DFT results

Q: What does HSE06//r²SCAN+rVV10 give for initially clean anatase TiO₂(001) after adsorption of 7.0 HCl/nm² (1.28 nm² slab cell) (remark: a rebuilt layer, which a real surface needn't reach; the starting surface has a lower form)?
A: The E_vac(modified) − E_vac(unmodified), each relative to the potential deep in the slab is 0.92 eV.

Task: estimate the RPBE//r²SCAN+rVV10 result for AlN(0001), with three F for every four top Al atoms, after replacing 1.0 N per nm² by 3 F each (1.00 nm² slab cell) (remark: a rebuilt layer, which a real surface needn't reach; the polar slab has an unscreened field).
Answer: E_vac(modified) − E_vac(unmodified), each relative to the potential deep in the slab 0.47 eV

Q: What does RPBE//r²SCAN+rVV10 give for initially bare rutile GeO2(110), after replacing 0.9 O per nm² by 2 Br each (1.07 nm² cell) (remark: sensitive to the slab's thickness)?
A: The E_vac(modified) − E_vac(unmodified), each relative to the potential deep in the slab is -0.05 eV.

Q: What does HSE06//r²SCAN+rVV10 give for a reconstructed α-cristobalite SiO₂(101) with NH₂, after adsorbing 3.7 HCl per nm² (1.63 nm² slab cell) (remark: the surface is metastable, as it has a lower form)?
A: The E_vac(modified) − E_vac(unmodified), each relative to the potential deep in the slab is 1.81 eV.

Task: estimate the RPBE//r²SCAN+rVV10 result for HF/SnO₂(110) (rutile, 4.7 molecules nm⁻² adsorbed on the clean surface) (1.29 nm² slab cell) (remark: sensitive to the slab's thickness).
Answer: E_vac(modified) − E_vac(unmodified), each relative to the potential deep in the slab 0.32 eV

Q: What does HSE06//r²SCAN+rVV10 give for the initially clean β-Si₃N₄(101̄0) surface after adsorption of 2.3 HBr molecules per nm² (1.32 nm² slab cell) (remark: a rebuilt layer, which a real surface needn't reach)?
A: The E_vac(modified) − E_vac(unmodified), each relative to the potential deep in the slab is -0.47 eV.

Task: estimate the RPBE//r²SCAN+rVV10 result for N/Ge(100), coverage 6.3 N nm⁻², adsorbed on the clean p(2×2) buckled-dimer reconstruction (1.28 nm² slab cell) (remark: a rebuilt layer, which a real surface needn't reach; r2SCAN+rVV10 missed its lab check on level shifts).
Answer: E_vac(modified) − E_vac(unmodified), each relative to the potential deep in the slab 0.09 eV

Q: What does rev-vdW-DF2//r²SCAN+rVV10 give for a fluorinated hexagonal La₂O₃(0001) model with F, restructured, at a HF coverage of 6.7 per nm² (1.20 nm² slab cell) (remark: a rebuilt layer, which a real surface needn't reach)?
A: The E_vac(modified) − E_vac(unmodified), each relative to the potential deep in the slab is -0.10 eV.

Q: What does HSE06//r²SCAN+rVV10 give for initially bare monoclinic WO3(001), after adsorbing 3.7 HCl per nm² (1.08 nm² cell)?
A: The E_vac(modified) − E_vac(unmodified), each relative to the potential deep in the slab is 0.53 eV.

Q: What does HSE06//r²SCAN+rVV10 give for Cl-adsorbed GaAs(110) (θ = 13.3 Cl/nm², initially adsorbate-free surface) (1.35 nm² slab cell) (remark: a rebuilt layer, which a real surface needn't reach; r2SCAN+rVV10 missed its lab check on level shifts)?
A: The E_vac(modified) − E_vac(unmodified), each relative to the potential deep in the slab is 1.54 eV.

Task: estimate the r²SCAN+rVV10 result for (2×1)-reconstructed Si(100) with one Br on every dimer atom after Br→F exchange of 6.8 per nm² (1.18 nm² slab cell) (remark: this method missed its lab check on level shifts).
Answer: E_vac(modified) − E_vac(unmodified), each relative to the potential deep in the slab 0.76 eV

Task: estimate the RPBE//r²SCAN+rVV10 result for hydroxylated α-Al2O3(1-102), with 4.1 terminal OH and 4.1 bridging OH per nm², after replacing 5.8 OH per nm² by F (1.22 nm² slab cell) (remark: a rebuilt layer, which a real surface needn't reach; the starting surface has a lower form).
Answer: E_vac(modified) − E_vac(unmodified), each relative to the potential deep in the slab 0.98 eV